Simulation summary

Within MACE-MPA-0 (machine-learned potential), ZrNb3CrN5 in R3m is found to have an incompressibility of 280 GPa.